Computed values

| formula | space group | system | theory | density of states N(E) averaged over approximately EF ± 0.4 eV [states/eV per atom] | E − E(Immm ordering) [meV atom⁻¹] |
|---|---|---|---|---|---|
| HfV2C2 | C2/m | C2/m order | r2SCAN | 0.524 | 155.2 |